Computed values

Within vdW-DF3-opt1, ordered Ba$_{0.875}$Sr$_{0.125}$Si$_2$ in Pm (remark: doubtful: it includes the strain energy of another functional's geometry) is found to have a mixing enthalpy with respect to Pnma BaSi$_2$ and Pnma SrSi$_2$ of -1.683 meV atom⁻¹.